First-principles data

β-aluminum titanate
functional: Boltzmann equation in r²SCAN
relative coherence contribution to the lattice thermal conductivity at 300 K (BTE, r2SCAN): 7.00 %
mean relative phonon linewidth at 300 K (BTE, r2SCAN): 2.40 %

CuBe2GaTe4 (space group I-42m)
functional: Boltzmann equation in r²SCAN
relative coherence contribution to the lattice thermal conductivity at 300 K (BTE, r2SCAN): 0.39 %
κph anisotropy ratio (max/min, 300 K, r2SCAN-BTE): 1.19
r2SCAN BTE phonon thermal conductivity κph in the direction of poorest heat conduction at 300 K: 17.51 W/m-K
mean relative phonon linewidth at 300 K (BTE, r2SCAN): 0.73 %
BTE-calculated mean phonon thermal conductivity κph at 300 K using the r²SCAN functional: 19.70 W/m-K

CuAlTe2 (space group I-42d)
functional: Boltzmann equation in r²SCAN
relative coherence contribution to the lattice thermal conductivity at 300 K (BTE, r2SCAN): 1.12 %
κph anisotropy ratio (max/min, 300 K, r2SCAN-BTE): 1.01
r2SCAN BTE phonon thermal conductivity κph in the direction of poorest heat conduction at 300 K: 9.79 W/m-K
mean relative phonon linewidth at 300 K (BTE, r2SCAN): 1.09 %
BTE-calculated mean phonon thermal conductivity κph at 300 K using the r²SCAN functional: 9.88 W/m-K
r2SCAN orientationally averaged lattice thermal conductivity κ_lat for 20 nm grains at 300 K: 2.11 W/m-K
observed: thermal conductivity 0.032 W/(cm K) (chalcopyrite)

SrZr4(AsO4)6 (space group R-3, #148)
functional: Boltzmann equation in r²SCAN
relative coherence contribution to the lattice thermal conductivity at 300 K (BTE, r2SCAN): 65.08 %
κph anisotropy ratio (max/min, 300 K, r2SCAN-BTE): 1.06
r2SCAN BTE phonon thermal conductivity κph in the direction of poorest heat conduction at 300 K: 0.89 W/m-K
mode-averaged phonon linewidth normalized by frequency at 300 K with the r2SCAN meta-GGA: 7.9 %
BTE-calculated mean phonon thermal conductivity κph at 300 K using the r²SCAN functional: 0.93 W/m-K

CaCd3O4 (space group Imm2, #44)
functional: Boltzmann equation in r²SCAN
relative coherence contribution to the lattice thermal conductivity at 300 K (BTE, r2SCAN): 2.03 %
κph anisotropy ratio (max/min, 300 K, r2SCAN-BTE): 2.10
r2SCAN BTE phonon thermal conductivity κph in the direction of poorest heat conduction at 300 K: 7.48 W/m-K
mean relative phonon linewidth at 300 K (BTE, r2SCAN): 2.80 %
isotropic average of the lattice thermal conductivity at 300 K at the r2SCAN level: 11.0 W/m-K

sulvanite-type Cu3TaSe4 (space group P-43m)
functional: Boltzmann equation in r²SCAN+rVV10
relative coherence contribution to the lattice thermal conductivity at 300 K (BTE, r2SCAN): 1.48 %
κph anisotropy ratio (max/min, 300 K, r2SCAN-BTE): 1.00
κ_lat along the lowest-conductivity axis (T = 300 K, r2SCAN+rVV10): 6.29 W/m-K
mean relative phonon linewidth at 300 K (BTE, r2SCAN): 1.84 %
BTE-calculated mean phonon thermal conductivity κph at 300 K using the r²SCAN functional: 6.29 W/m-K

Mg2Sn2AsP3 (space group C2)
functional: Boltzmann equation in r²SCAN+rVV10
relative coherence contribution to the lattice thermal conductivity at 300 K (BTE, r2SCAN): 1.00 %
κph anisotropy ratio (max/min, 300 K, r2SCAN-BTE): 1.26
r2SCAN BTE phonon thermal conductivity κph in the direction of poorest heat conduction at 300 K: 12.76 W/m-K
mean relative phonon linewidth at 300 K (BTE, r2SCAN): 0.80 %
mean phonon thermal conductivity κph at 300 K calculated using r2SCAN with van der Waals corrections: 14.2 W/m-K

Th2C2Te (space group C2/c)
functional: Boltzmann equation in r²SCAN
relative coherence contribution to the lattice thermal conductivity at 300 K (BTE, r2SCAN): 1.00 %
mode-averaged phonon linewidth normalized by frequency at 300 K with the r2SCAN meta-GGA: 0.7 %